Calculated properties

With r2SCAN+rVV10, we obtain for C$_{10}$H$_{6}$Cd$_{2}$O$_{10}$ [C2/c, monoclinic] a field gradient Vzz (Cd) of 6.24 ×10²¹ V/m² and a field gradient's asymmetry (Cd) of 0.72.

Calculations on Cr$_{2}$CeIO$_{8}$ [Cmmm, orthorhombic] with r²SCAN yield a field gradient Vzz (Cr) of 3.18 ×10²¹ V/m², a field gradient's asymmetry (Cr) of 0.77, a quadrupole coupling size (Cr) of 11.5 MHz, a highest NQR line (Cr) of 6.32 MHz, a field gradient Vzz (I) of 9.74 ×10²¹ V/m² and a field gradient's asymmetry (I) of 0.33.

With r²SCAN, we obtain for Al$_{2}$Ga$_{5}$Mg$_{2}$ [P$\bar{1}$, triclinic] a field gradient Vzz (Mg) of -0.26 ×10²¹ V/m², a field gradient's asymmetry (Mg) of 0.21, a quadrupole coupling size (Mg) of 1.28 MHz, a highest NQR line (Mg) of 0.379 MHz, a field gradient Vzz (Al) of -0.78 ×10²¹ V/m² and a field gradient's asymmetry (Al) of 0.94.

With r2SCAN+rVV10, we obtain for Rb2TlTaS4 [I-4] a field gradient Vzz (Tl) of 26.1 ×10²¹ V/m², a field gradient's asymmetry (Tl) of 0.00, a field gradient Vzz (Ta) of 5.96 ×10²¹ V/m², a field gradient's asymmetry (Ta) of 0.00, a quadrupole coupling size (Ta) of 457 MHz and a highest NQR line (Ta) of 97.8 MHz.

With r2SCAN+rVV10, we obtain for Ba2AlSbAs [P21/m] a field gradient Vzz (Al) of -1.83 ×10²¹ V/m², a field gradient's asymmetry (Al) of 0.05, a quadrupole coupling size (Al) of 6.50 MHz, a highest NQR line (Al) of 1.95 MHz, a field gradient Vzz (Sb) of 14.0 ×10²¹ V/m² and a field gradient's asymmetry (Sb) of 0.50.

Calculations on Rh$_{2}$HfLa [P4/mmm, tetragonal] with r²SCAN yield a field gradient Vzz (La) of -21.2 ×10²¹ V/m², a field gradient's asymmetry (La) of 0.00, a quadrupole coupling size (La) of 106 MHz, a highest NQR line (La) of 22.6 MHz, a field gradient Vzz (Hf) of 5.37 ×10²¹ V/m² and a field gradient's asymmetry (Hf) of 0.00.

With r²SCAN, we obtain for Y3Ni4Al2 [C2/m] a field gradient Vzz (Al) of 3.55 ×10²¹ V/m², a field gradient's asymmetry (Al) of 0.22, a quadrupole coupling size (Al) of 12.6 MHz and a highest NQR line (Al) of 3.74 MHz.

With r²SCAN, we obtain for PtAl4B [I41/amd] a field gradient Vzz (Al) of 2.15 ×10²¹ V/m², a field gradient's asymmetry (Al) of 0.95, a quadrupole coupling size (Al) of 7.62 MHz, a highest NQR line (Al) of 2.03 MHz, a field gradient Vzz (B) of 0.23 ×10²¹ V/m² and a field gradient's asymmetry (B) of 0.00.

Calculations on C$_{13}$H$_{17}$BrN$_{2}$O [P2$_{1}$, monoclinic] with r2SCAN+rVV10 yield a field gradient Vzz (O) of 17.1 ×10²¹ V/m², a field gradient's asymmetry (O) of 0.86, a quadrupole coupling size (O) of 10.6 MHz, a highest NQR line (O) of 2.86 MHz, a field gradient Vzz (Br) of 5.93 ×10²¹ V/m² and a field gradient's asymmetry (Br) of 0.59.

With r²SCAN, we obtain for Rh$_{3}$MgB [P6$_{3}$/mmc, hexagonal] a field gradient Vzz (Mg) of 0.38 ×10²¹ V/m², a field gradient's asymmetry (Mg) of 0.00, a quadrupole coupling size (Mg) of 1.85 MHz, a highest NQR line (Mg) of 0.554 MHz, a field gradient Vzz (Rh) of 3.47 ×10²¹ V/m² and a field gradient's asymmetry (Rh) of 0.92.

With r²SCAN, we obtain for GaAg$_{4}$Mg [P4/mmm, tetragonal] a field gradient Vzz (Mg) of -0.03 ×10²¹ V/m², a field gradient Vzz (Ga) of -1.97 ×10²¹ V/m², a field gradient's asymmetry (Ga) of 0.00, a quadrupole coupling size (Ga) of 8.16 MHz and a highest NQR line (Ga) of 4.08 MHz.

Calculations on CoMo$_{4}$V$_{5}$ [P4/mmm, tetragonal] with r²SCAN yield a field gradient Vzz (Co) of -3.12 ×10²¹ V/m², a field gradient's asymmetry (Co) of 0.00, a quadrupole coupling size (Co) of 31.6 MHz and a highest NQR line (Co) of 6.78 MHz.